Formula; Space group; Case; Functional; Remark; Result
hexagonal La2O3; P-3m1; H interstitial (H_{i}), N↑ − N↓ equivalent to 1 μB at q = 0 and 0 μB at q = -1, higher-lying local minimum at q = 0; HISS; "one charge is never the lowest (negative U); the host also self-traps holes; such barriers missed their lab check, and real ones can be far lower"; "height of the crossing point above the initial-state minimum in the configuration coordinate diagram, hole capture at q = -1 0.20 eV; Marcus activation energy for hole capture by the defect in charge state -1 0.14 eV"
non-crystalline InGaZnO4; -; "Zn atom (bonded to 5 O; 2.67 Å from the defect) at interstitial H (charge +1; as a hydroxyl; nearest metals Ga at 2.4 Å, Ga at 2.7 Å, Zn at 2.7 Å, Ga at 2.8 Å and Ga at 3.2 Å)"; HSE06 on r²SCAN geometries; "such values missed their lab check; a learned potential made the glass; includes a lasting rearrangement of the glass"; ⁶⁷Zn quadrupolar coupling constant C_Q -11.5 MHz
the gas-phase dissociation HOCH2CH2OH → HOCH2CH2O + H; -; parent molecule: ethylene glycol; PBE0-D3(BJ)//ωB97X-D3(BJ); not checked against measurements; BDE(0 K) 4.22 eV
dissociation of adsorbed MoO2(NH)Br2 into adsorbed MoO2(NH)Br and Br on Mo/N-terminated β-Mo2N(001); -; -; rev-vdW-DF2; this method missed its lab check; activation barrier relative to the adsorbed reactant 0.02 eV